DFT results

Compound	Space group	Functional	Result
Mn3Fe2Sn(PO4)6	P1	r²SCAN+U	energy offset ΔE to the next same-spin valence band 0.07 eV; energy distance to the opposite-spin VBM 0.01 eV
KGdTe4	No. 125	r²SCAN+rVV10	energy offset ΔE to the next same-spin valence band 0.62 eV
MnIn2Se3S	No. 1	r²SCAN+rVV10	energy offset ΔE to the next same-spin valence band 0.10 eV
NiMn2V3(PO4)6	No. 146	r²SCAN+U	energy offset ΔE to the next same-spin valence band 0.15 eV; energy distance to the opposite-spin VBM 0.21 eV
ferric arsenate	No. 31	r²SCAN+U	energy offset ΔE to the next same-spin valence band 0.03 eV
NiFe3Sn2(PO4)6	No. 146	r²SCAN+U	energy offset ΔE to the next same-spin valence band 2.00 eV; energy distance to the opposite-spin VBM 1.64 eV
BiCo2BP2O10	No. 11	r²SCAN+U	energy offset ΔE to the next same-spin valence band 0.00 eV
Eu(SeO3)Cl	No. 62	r²SCAN	energy offset ΔE to the next same-spin valence band 0.00 eV